Simulation summary

Crystal, Symmetry, Theory, Remark, Formation energy referenced to the P63/mmc phases of WSe2 and WTe2 [meV atom⁻¹]
SeTe3W2, No. 8, optB88-vdW, doubtful: it includes the strain energy of another functional's geometry, 17.37